Task: estimate the r²SCAN result for PtIrW (Pnma).
Answer: total magnetic moment per atom 0.00 μB per atom

Task: estimate the BEEF-vdW result for WNbCsO6 (P41).
Answer: total magnetic moment per atom 0.00 μB per atom

Task: estimate the r²SCAN result for SrHgS2 (Pnnm).
Answer: total magnetic moment per atom 0.00 μB per atom

Task: estimate the r²SCAN result for BiMg2Li (Fm-3m).
Answer: total magnetic moment per atom 0.00 μB per atom

Task: estimate the r²SCAN result for ScY3CaSi3 (P-31m).
Answer: total magnetic moment per atom 0.00 μB per atom

Q: What does GGA-PBEsol give for SnSb2 (P-3m1)?
A: The total magnetic moment per atom is 0.00 μB per atom.

Q: What does r²SCAN+rVV10 give for CoSeBr2 (Immm)?
A: The total magnetic moment per atom is 0.00 μB per atom.

Task: estimate the r²SCAN+rVV10 result for 2H-CdI2.
Answer: total magnetic moment per atom 0.00 μB per atom

Q: What does r²SCAN+rVV10 give for rock-salt ZrC (Fm-3m)?
A: The total magnetic moment per atom is 0.00 μB per atom.

Q: What does r²SCAN give for Li6BeO4 (Cmcm)?
A: The total magnetic moment per atom is 0.00 μB per atom.

Q: What does r²SCAN give for SnMg3 (I4/mmm)?
A: The total magnetic moment per atom is 0.00 μB per atom.

Task: estimate the r²SCAN result for TlK3F6 (Pn-3).
Answer: total magnetic moment per atom 0.00 μB per atom